{"formula": "bare Ru(0001)", "case": "inhibitor layer of pivalic acid (bound by tBuCOOH → C5H9O2* + ½ H2), 1.57 nm² cell, 0.6 molecules per nm²", "xc": "r²SCAN+rVV10", "mean O-Ru bond length to the surface [Å]": 2.08, "mean Bader charge of the largest adsorbed fragment of a molecule [e]": -0.58, "inhibitor-induced change in the dipole moment of the cell, relative to the uninhibited surface, positive if its positive end points away from the surface [e Å]": 0.39}